Calculated properties

| formula | symmetry | system | functional | remark | result |
|---|---|---|---|---|---|
| interstitial Cl in amorphous In-Ga-Zn-O with an In:Ga:Zn atomic ratio of 2:1:2 | - | at a site where it rests at charge -1 as a chloride ion, with Cl bonded to Zn at 2.42 Å, In at 2.62 Å, In at 2.72 Å, Zn at 2.84 Å, Fermi level at the conduction band minimum, against ½Cl2 | HSE06 (relaxed in HSE06) | a learned potential made the glass; not checked against measurements; one site in one model; the glass itself moved as HSE06 relaxed it | formation energy (charge -1) -0.89 eV |
| an isolated pair of neutral Na and Ag atoms | - | lowest electronic state found, spin-unrestricted | scalar-relativistic r²SCAN | - | net number of unpaired spins (1.3 Å apart) 0.00; net number of unpaired spins (1.4 Å apart) 0.00; net number of unpaired spins (1.5 Å apart) 0.00; net number of unpaired spins (1.6 Å apart) 0.00; net number of unpaired spins (1.8 Å apart) 0.00; net number of unpaired spins (2 Å apart) 0.00 |
| solid Ga2I6 | - | molecular crystal, space group P21/c, 2 formula units per primitive cell | rev-vdW-DF2 | this method missed its lab check on differences between like compounds; melting and decomposition are ignored; this functional's sublimation energies depend on the pseudopotentials | log10 of the vapor pressure in Pa (25 °C) -2.8; log10 of the vapor pressure in Pa (100 °C) 0.6; log10 of the vapor pressure in Pa (150 °C) 2.2; log10 of the vapor pressure in Pa (200 °C) 3.4; sublimation temperature at a vapor pressure of 1 Torr 422 K |
| missing O atom near the interface of a HfO2 film on Si(001) | - | 5.2 Å into the amorphous HfO2 from interface 2, the lower (001) face of Si against HfO2, at a site bonded to 3 Hf, Fermi level at the VBM of Si, against O2 molecules | HISS | one site in one model; the defect moves or rebonds away from this site; a nearby site is lower; a lower structure may be missing; not checked against measurements | formation energy (charge +2) 2.99 eV |
| amorphous oxide with a metal composition of In:Ga:Zn = 1:4:1 | - | Ga atom (neighbours O at 1.82, 1.83 and 1.93 Å; nearest metal Ga at 2.89 Å; 1.74 Å from the defect) with the most spin in its sphere at an O vacancy (charge +1; the missing O was bonded to 3 Ga; nearest metals Ga at 1.7 Å, Ga at 1.9 Å, Ga at 2.6 Å, Zn at 3.4 Å and Ga at 3.4 Å) | LAK on r²SCAN geometries | not checked against measurements; a learned potential made the glass; the isotropic part lacks core polarization; this form is never the stable one in HSE06 | isotropic ⁶⁹Ga hyperfine coupling 1381 MHz; principal ⁶⁹Ga hyperfine value (smallest in size) 1313 MHz; principal ⁶⁹Ga hyperfine value (middle in size) 1317 MHz; principal ⁶⁹Ga hyperfine value (largest in size) 1513 MHz |
| first intermediate in the aqueous cleavage of the Sn-O bond of Sn(OH)3-OZn(OH)(H2O)2 (a cluster model of an oxide of In, Ga, Zn or Sn, such as IGZO or ITO) by H2O2 (keeping its O-O bond) | - | 3 further explicit waters, etchant at 1 mol/L, a path on which the metal first binds the new group; at this point: with the bond whole and a new group other than water on the metal | B3LYP-D4/C-PCM | - | Sn-O distance (bond to the leaving group) 2.140 Å |
| elementary step OCHNCHC(O)O* + * → OCHNCHCO* + O* on Cu(111) | - | - | RPBE//rev-vdW-DF2 | - | activation barrier from the adsorbed reactant 0.83 eV |
| amorphous oxide with a metal composition of In:Ga:Zn = 4:2:3 | - | O atom (bonded to 1 Ga and 3 Zn at 1.89 to 2.09 Å), defect-free, quenched sample 3 | r²SCAN with semicore states | such values missed their lab check; a learned potential made the glass | quadrupole coupling C_Q of ¹⁷O -3.28 MHz |
| SrIn3 | P63/mmc | r2SCAN structure | LAK + Boltzmann transport with a constant mean free path | the same calculation in r2SCAN missed its lab check | apparent carrier density from the size of the mean Hall coefficient at 295 K 1.47 ×10²² cm⁻³; Hall mobility at 295 K per nm of mean free path 3.04 cm²/(V s) |
| reaction of the HF2⁻ anion with In(OH)2(H2O)–PH2 (model compound for InP) that cleaves the In–P linkage in water | - | 3 further explicit waters, etchant at 1 mol/L, a path on which the metal first binds the new group | LC-ωPBE-D3(BJ)/SMD//B3LYP-D4 | this method missed its lab check; includes the metal's uptake of water; the metal may hold too few waters | Gibbs energy of the product complex relative to the separated reactants (25 °C) -2.2 kJ/mol |
| polar orthorhombic (space group No. 29) ZrO2 co-substituted with Y (6.25% of cation sites) and Gd (6.25% of cation sites) plus compensating O-site vacancies (3.12% of O sites) | - | stress-free, one quasi-random Zr28Y2Gd2O62 cell | PBEsol | not checked against measurements; a more distorted form of the stress-free polar phase is lower | Hill bulk modulus 201 GPa; Hill shear modulus 85 GPa |
| amorphous SiO2 surface with a coverage of 4.1 OH/nm² | - | etch step (*O)SiF3 + HCOOH(g) → *OH + SiF3(OCHO)(g) (HCOOH breaking the last Si-O back bond; once the site has reacted with 2 HF), at the Si that starts bonded to F at 1.56, F at 1.57, F at 1.57 and O at 1.60 Å, whose 1.60 Å bond breaks, 1.45 nm² cell | RPBE//r²SCAN+rVV10 | r2SCAN+rVV10 missed its lab check on barriers; a better way to the gas may need less; a higher saddle may lie on the way; one patch of a glass that a learned potential made; one site of one small amorphous model; the saddle covers only a later part of the step; the surface is metastable, as it has a lower form | overall barrier (largest rise from any state to a later one, desorption included) 0.86 eV |
| NiAl(110) (clean surface) | - | surface Ni atom (bonded to 6 Al and 4 Ni, and to Ga of the adsorbate; 0.2 Å below the adsorbate-free surface's top heavy atom; one of 2 alike) beside reacted GaEt3 (split into C4H10Ga (on Al and Ni) and C2H5 (on Al and Ni)), coverage 1.08 per nm² | RPBE ΔSCF on r²SCAN+rVV10 geometries | its lab check passed, but had no case like this; other products may be lower | core-level Ni 2p3/2 binding energy (from the Fermi level, calibrated to one measured line) 852.79 eV; core-level Ni 2p3/2 binding-energy shift (relative to the substrate's own line) -0.08 eV |
| SiF3(NH3)⁺ → SiF3⁺ + NH3 (gas phase) | - | - | ωB97M-V//ωB97X-D3(BJ) | not checked against measurements | dissociation energy at 0 K 4.04 eV |
| amorphous-phase InGaZnO4 | - | In atom (neighbours O at 2.08, 2.12, 2.18, 2.19 and 2.24 Å; nearest metal Zn at 3.24 Å; 4.14 Å from the defect) at an O vacancy (charge +1; the missing O was bonded to 2 In, 1 Ga and 1 Zn; nearest metals In at 1.8 Å, In at 2.1 Å, Ga at 2.1 Å, Zn at 2.7 Å and In at 3.1 Å) | LAK on r²SCAN geometries | not checked against measurements; a learned potential made the glass; the isotropic part lacks core polarization | isotropic ¹¹⁵In hyperfine coupling 65.2 MHz; principal ¹¹⁵In hyperfine value (smallest in size) 64.4 MHz; principal ¹¹⁵In hyperfine value (middle in size) 64.6 MHz; principal ¹¹⁵In hyperfine value (largest in size) 66.6 MHz |
| m-hafnia | - | F_i–C_O, charge 0, spin 1/2, on the O site with 3 Hf at a mean 2.08 Å, about C1 symmetry, nucleus: Hf with 7 O at 2.04 to 2.22 Å, 3.29 Å from the atom with the most spin | HSE06 | a lower, rearranged state exists | net spin on the atom (in its Voronoi cell) 0.011 electrons; net s spin on the atom (in its PAW sphere) 0.001 electrons; net p spin on the atom (in its PAW sphere) 0.001 electrons; net d spin on the atom (in its PAW sphere) 0.010 electrons |